Calculated properties

| crystal | symmetry | case | functional | result | experimental value |
|---|---|---|---|---|---|
| orthorhombic In2Ga3N2As3 | Imm2 | ε = +1% along [100], all other strain components zero | r2SCAN+D3(BJ) | energy relative to the unstrained cell 0.984 meV/atom; uniaxial stress, positive in tension 1.656 GPa | - |
| beta-gallium nitride | - | +0.75% uniaxial deformation along [001] | r2SCAN+D3(BJ) | hole mass (harmonic mean over directions) 0.368 m_e; energy relative to the unstrained cell 0.343 meV/atom; uniaxial stress, positive in tension 1.266 GPa | unstrained GaN (wurtzite, P63mc): hole mass = 0.8 m_e (approximate) |
| hexagonal Y166 | P6/mmm | +2.4% uniaxial deformation along [0001] | GGA-PBE | magnetic moment 1.02 μB/atom | - |
| orthorhombic Zn4SSe2Te | Aem2 | - | HSE06@PBE | computed band gap 2.04 eV | - |